Simulation summary

At the DFT-HSE06 level, a lithium interstitial defect in CuAu-I ordered In0.5Ga0.5As (ordered phase of the alloy, lowest-energy point on the hopping path) (remark: a rival form or path lies close; not checked against measurements) shows a defect relaxation volume in charge state +1 at EF = E_VBM of 9.8 Å³ and a ΔV_rel (q = +1, EF = EC) of 26.5 Å³.
At the rev-vdW-DF2 level, C-doped Ta(110) (one substitutional dopant, site 4.6 Å below the surface) (relaxed C position: off-site) (remark: this method missed its lab check on pure metals) shows a reaction energy for C substitution on the Ta site, consuming CH4(g) and producing 2 H2(g) and Ta(s) of 2.90 eV.
According to B2GP-PLYP-D3(BJ)//ωB97X-D3(BJ), gaseous PtF5 (name: platinum pentafluoride) (remark: not checked against measurements; spin-contaminated) has a vertical ionization energy of 13.14 eV.
According to DFT-r2SCAN, an O atom (neighbours Ga at 1.83 Å (which has 4 O), In at 2.18 Å (6 O), In at 2.21 Å (6 O); 3.71 Å from the defect) at an O vacancy holding one H (charge -1; as H on metal; the missing O was bonded to 1 In and 2 Ga; nearest metals Ga at 1.5 Å, Zn at 1.6 Å, Zn at 2.3 Å, Ga at 2.5 Å and Ga at 3.0 Å) in non-crystalline InGaZnO4 (remark: not checked against measurements; a learned potential made the glass; metals trap two of the electrons, and in HSE06 such forms are almost never as stable as charge +1; without the cell's charged background, about 0.2 eV higher per unit of positive charge; with the core hole its sign may differ) has an initial-state O 1s core-level binding energy shift relative to the O average in the defect-free film of -0.02 eV and a change in the atom's initial-state O 1s binding energy on introducing the defect of 0.56 eV.
At the harmonic transition-state theory on RPBE//rev-vdW-DF2 level, loss of one I atom from adsorbed SiHI2 to the surface, forming SiHI* and I*, on Si-terminated Mo3Si(110) shows a log10 of the forward rate constant in s⁻¹ at 200 °C of 10.4, a log10 of the forward rate constant in s⁻¹ at 300 °C of 10.8, a log10 of the forward rate constant in s⁻¹ at 400 °C of 11.1 and a log10 kb (s⁻¹ per site, unit coverages) at 300 °C of 10.0.
According to transition-state theory on HSE06-D3(BJ)//r²SCAN+rVV10 with a ωB97M-V cluster correction, the etch step (*Ge)3GeCl + HF(g) → (*Ge)3GeF + HCl(g) (HF replacing Cl) on Ge(111):Cl (1 Cl per top Ge) (cell area 1.25 nm²) (remark: r2SCAN+rVV10 missed its lab check on barriers) has a decadic logarithm of the barrier-crossing frequency per vacant site in s⁻¹ from the gas at 1 Torr and 25 °C of -16.8, a decadic logarithm of the barrier-crossing frequency per vacant site in s⁻¹ from the gas at 1 Torr and 250 °C of -8.5, a decadic logarithm of the barrier-crossing frequency per vacant site in s⁻¹ from the gas at 1 Torr and 600 °C of -4.0 and a common logarithm of the rate coefficient in s⁻¹ for crossing the barrier from the adsorbed state at 25 °C of -10.0.
According to r²SCAN+rVV10, the reaction Zr(NMe2)* + 3 F* → Zr vacancy + ZrF3(NMe2)(g) at a top Zr atom (originally bonded to already come out onto the surface, 6.4 Å from its site, and has 6 F) on fluorinated (-111) surface of monoclinic ZrO2 with 18.0 F atoms per nm² (1.33 nm² supercell with the surface rebuilt) (remark: not checked against measurements; includes a rearrangement of the surface; the surface has many rebuilt forms, and lower ones may exist; the surface is metastable, as it has a lower form) has a desorption energy of the etching product of 2.94 eV.
According to r²SCAN+rVV10, the reaction Si-C + H2 → Si-H + H-C of one molecule with one Si-C bond in non-crystalline SiOCN with 11 atom % H (represented by Si40O40N18C10H14) (at one 1.99 Å bond picked for a low transition state, with the attacked Si bonded to 2 O, 1 N and 1 C, and the leaving C to 4 Si at angles of 101°, 109° and 119° to the bond, in the product) (remark: the glass is a bond-switching model) has a distance of the departing carbon atom from the attacked silicon atom of 3.25 Å, a Si···H separation of the attacked centre and the guest molecule's attacking atom of 1.46 Å, a H(attacking)–H(transferred) distance of 1.60 Å and a distance d(C–H) between the leaving and transferred atoms of 1.09 Å.